crystal  symmetry  functional  result
monoclinic NaCeSn2Br8  #10  r2SCAN+U  Br 4p PDOS per atom integrated over occupied states 5.4; occupied Br 4p band center relative to the valence band maximum -2.26 eV
monoclinic CuCrW2O8  #15  r2SCAN+U  O 2p PDOS per atom integrated over occupied states 4.9; occupied O 2p band center relative to the valence band maximum -5.29 eV
monoclinic Ba2ScNpSe6  #14  r2SCAN+rVV10  Se 4p PDOS per atom integrated over occupied states 4.8; occupied Se 4p band center relative to the valence band maximum -1.80 eV
tetragonal Ti3Ru2Ag  #123  r2SCAN  Ti 3d PDOS per atom integrated over occupied states 2.8; EF-referenced center of mass of the occupied Ti 3d partial DOS -2.34 eV; Ru 4d PDOS per atom integrated over occupied states 7.4; EF-referenced center of mass of the occupied Ru 4d partial DOS -3.10 eV; Ag 4d PDOS per atom integrated over occupied states 9.7; EF-referenced center of mass of the occupied Ag 4d partial DOS -5.39 eV
orthorhombic LaCuO3  #62  r2SCAN  O 2p PDOS per atom integrated over occupied states 4.9; occupied O 2p band center relative to the valence band maximum -2.79 eV
monoclinic K2CaCu6O2(AsO4)4  #5  r2SCAN+U  As 4p PDOS per atom integrated over occupied states 1.2; occupied As 4p band center relative to the valence band maximum -5.41 eV; O 2p PDOS per atom integrated over occupied states 5.1; occupied O 2p band center relative to the valence band maximum -3.24 eV
hexagonal Zr5GaBi3  #193  r2SCAN  Bi 6s PDOS per atom integrated over occupied states 1.6; EF-referenced center of mass of the occupied Bi 6s partial DOS -11.98 eV; Bi 6p PDOS per atom integrated over occupied states 3.5; EF-referenced center of mass of the occupied Bi 6p partial DOS -3.79 eV
Ca3AgAu6Ge4  Imm2  r2SCAN  Ge 4p PDOS per atom integrated over occupied states 3.3; EF-referenced center of mass of the occupied Ge 4p partial DOS -3.40 eV
ScNiIrSn  F-43m  r2SCAN  Sn 5s PDOS per atom integrated over occupied states 1.3; EF-referenced center of mass of the occupied Sn 5s partial DOS -8.99 eV; Sn 5p PDOS per atom integrated over occupied states 3.0; EF-referenced center of mass of the occupied Sn 5p partial DOS -4.33 eV
La2Ga3Si  Fmmm  r2SCAN  La 5d PDOS per atom integrated over occupied states 2.1; EF-referenced center of mass of the occupied La 5d partial DOS -1.90 eV; La 4f PDOS per atom integrated over occupied states 0.1; EF-referenced center of mass of the occupied La 4f partial DOS -1.75 eV; Ga 4s PDOS per atom integrated over occupied states 1.0; EF-referenced center of mass of the occupied Ga 4s partial DOS -7.10 eV
monoclinic La5Pt2Ge5  #12  r2SCAN  La 5d PDOS per atom integrated over occupied states 2.0; EF-referenced center of mass of the occupied La 5d partial DOS -2.34 eV; La 4f PDOS per atom integrated over occupied states 0.2; EF-referenced center of mass of the occupied La 4f partial DOS -1.50 eV; Pt 5d PDOS per atom integrated over occupied states 8.9; EF-referenced center of mass of the occupied Pt 5d partial DOS -3.47 eV
monoclinic Pd4Pt3Cu2  #12  r2SCAN  Pd 4d PDOS per atom integrated over occupied states 9.3; EF-referenced center of mass of the occupied Pd 4d partial DOS -2.73 eV; Pt 5d PDOS per atom integrated over occupied states 9.0; EF-referenced center of mass of the occupied Pt 5d partial DOS -3.03 eV; Cu 3d PDOS per atom integrated over occupied states 9.8; EF-referenced center of mass of the occupied Cu 3d partial DOS -2.07 eV
orthorhombic CuInZrS3  #63  r2SCAN  Cu 3d PDOS per atom integrated over occupied states 9.6; occupied Cu 3d band center relative to the valence band maximum -2.66 eV; In 5s PDOS per atom integrated over occupied states 1.8; occupied In 5s band center relative to the valence band maximum -3.23 eV; In 5p PDOS per atom integrated over occupied states 0.9; Zr 4d PDOS per atom integrated over occupied states 2.7
monoclinic C2H5ClCuO4  #14  r2SCAN+rVV10  O 2p PDOS per atom integrated over occupied states 4.8; occupied O 2p band center relative to the valence band maximum -4.41 eV; Cl 3p PDOS per atom integrated over occupied states 5.6; occupied Cl 3p band center relative to the valence band maximum -2.09 eV
SrPtSn3  I4mm  r2SCAN  Pt 5d PDOS per atom integrated over occupied states 9.1; EF-referenced center of mass of the occupied Pt 5d partial DOS -3.79 eV; Sn 5s PDOS per atom integrated over occupied states 1.5; EF-referenced center of mass of the occupied Sn 5s partial DOS -7.42 eV; Sn 5p PDOS per atom integrated over occupied states 2.8; EF-referenced center of mass of the occupied Sn 5p partial DOS -3.24 eV
tetragonal ScTiCo4Al2  #123  r2SCAN  Al 3p PDOS per atom integrated over occupied states 2.6; EF-referenced center of mass of the occupied Al 3p partial DOS -3.09 eV